Computed values

formula	case	method	remark	result
clean (110) surface of molybdenum	C atom (in C4H9S; bonded to 2 H and 2 C; the higher in binding energy of 2 such) of reacted BuSH (split into C4H9S (on Mo) and H (on Mo)), θ = 0.89 nm⁻²	RPBE ΔSCF on r2SCAN+rVV10 geometries	its lab check passed, but had no case like this; other products may be lower	BE(C 1s) relative to the Fermi edge with single-line experimental calibration 285.06 eV
amorphous Al2O3 with 7.2 OH per nm²	C atom (bonded to N and 2 C; one of 2 alike) of intact adsorbed benzotriazole, coverage 0.90 per nm²	r2SCAN ΔSCF on r2SCAN+rVV10 geometries	its lab check passed, but had no case like this; one small patch, and a learned potential made the glass; the surface is metastable, as it has a lower form	C 1s binding energy (referenced to the vacuum level of the adsorbate-free surface, calibrated to one measured line) 291.33 eV
bare Si(100) in the p(2×2) buckled-dimer reconstruction	C atom (in C2H6N; bonded to 3 H and N; one of 2 alike) of reacted Ta(NMe2)5 (split into C6H18N3Ta (on Si) and 2 × C2H6N (on Si)), θ = 0.85 nm⁻²	PBEsol ΔSCF on r2SCAN+rVV10 geometries	its lab check passed, but had no case like this; other products may be lower	C 1s binding energy (referenced to the vacuum level of the adsorbate-free surface, calibrated to one measured line) 290.32 eV
(101)-oriented α-cristobalite SiO₂ with a single-silanol surface concentration of 4.9 × 10¹⁴ cm⁻²	C atom (in C9H24HfN3O3; bonded to 3 H and N; one of 3 alike) of the adsorbed product of the step O-Hf(NEtMe)3* + O3 → O-Hf(NEtMe)2(NMeCHMe-OOOH)* (earlier: Hf(NEtMe)4 binds at O-H and loses NEtMe as HNEtMe), θ = 0.61 nm⁻²	r2SCAN ΔSCF on r2SCAN+rVV10 geometries	its lab check passed, but had no case like this; the product may have lower forms	C 1s binding energy (referenced to the vacuum level of the adsorbate-free surface, calibrated to one measured line) 290.80 eV
Ru(0001)-(1×1)-H with H in all fcc hollows	C atom (in C6H19N2Si, which has no bond to the surface; bonded to 3 H and Si; C-Si 1.87 Å) of reacted SiMe2(NMe2)2 (turned into C6H19N2Si (with H from the slab, with no bond to the surface)), θ = 0.99 nm⁻²	r2SCAN ΔSCF on r2SCAN+rVV10 geometries	its lab check passed, but had no case like this; other products may be lower; a charge-transfer final state, so the main line may lie higher	BE(C 1s) relative to the Fermi edge with single-line experimental calibration 286.32 eV
hydroxylated (1̄11) surface of monoclinic HfO₂ with 2.3 terminal and 2.3 bridging OH groups per nm²	C atom (bonded to 2 H, O and C) of intact adsorbed EtOH, θ = 0.76 nm⁻²	HSE06 ΔSCF on r2SCAN+rVV10 geometries	its lab check passed, but had no case like this	C 1s binding energy (referenced to the vacuum level of the adsorbate-free surface, calibrated to one measured line) 291.58 eV
(0001) face of beta-Si₃N₄ bearing 6.0 NH₂ and 6.0 NH species per square nanometre	C atom (in C5H5Ru; bonded to H, 2 C and Ru; one of 5 alike) of the adsorbed product of the step N-H* + RuCp2 → N-Ru(C5H5)* + CpH, θ = 0.67 nm⁻²	r2SCAN ΔSCF on r2SCAN+rVV10 geometries	its lab check passed, but had no case like this; the product may have lower forms	C 1s binding energy (referenced to the vacuum level of the adsorbate-free surface, calibrated to one measured line) 288.94 eV
bare W(110)	C atom (in C8H10O2Ru; bonded to 3 C and Ru; one of 2 alike) of the adsorbed product of the step Ru(dmbd)(CO)3 → Ru(dmbd)(CO)2* + CO* (dmbd = 2,3-dimethylbutadiene), coverage 0.88 per nm²	PBEsol ΔSCF on r2SCAN+rVV10 geometries	its lab check passed, but had no case like this; the product may have lower forms; a charge-transfer final state, so the main line may lie higher	BE(C 1s) relative to the Fermi edge with single-line experimental calibration 284.50 eV
clean RuAl(110) slab	C atom (bonded to 3 H and In) of intact adsorbed InMe3, θ = 1.00 nm⁻²	r2SCAN ΔSCF on r2SCAN+rVV10 geometries	its lab check passed, but had no case like this; at best metastable, as a reacted form is lower	BE(C 1s) relative to the Fermi edge with single-line experimental calibration 283.10 eV
pristine (001) facet of C54-type TiSi₂	C atom (in C3H9Pt; bonded to 3 H and Pt, and to Ti of the surface; one of 2 alike) of reacted Pt(MeCp)Me3 (split into C3H9Pt (on Si and Ti) and C6H7 (on Ti)), θ = 0.64 nm⁻²	r2SCAN ΔSCF on r2SCAN+rVV10 geometries	its lab check passed, but had no case like this; the thin slab distorts; the surface is metastable, as it has a lower form; other products may be lower	BE(C 1s) relative to the Fermi edge with single-line experimental calibration 284.37 eV